Calculated properties

Calculations on SbNS₂Cl₆ in No. 71 (at 2 GPa) with mTASK yield a calculated Eg (direct) of 2.745 eV. With PBEsol, we obtain for Si₄SeS₅O₂ in No. 1 a volume per atom of 20.6 Å³ per atom. Calculations on NiMgP in No. 187 with LDA yield a volume per atom of 14.1 Å³ per atom. With HSE06, we obtain for YSc2InN in P4/mmm a wavenumber of the lowest-lying optical phonon at the Brillouin zone centre (negative if imaginary) of 113.8 cm^-1. With LDA, we obtain for Al₂In₃Sb₅ in No. 44 a calculated Eg (direct) of 0.149 eV. Calculations on RhCu3 in Pmmm with SCAN+rVV10 (remark: doubtful: it includes the strain energy of another functional's geometry) yield a ΔHf of 0.07 eV atom⁻¹. With rVV10, we obtain for GaPd₂AlSr in No. 119 a ΔHf of -0.68 eV atom⁻¹. With LDA+SOC, we obtain for Au₅ZrSb in No. 123 a DOS near EF (about ±0.2 eV) of 0.546 states/eV per atom.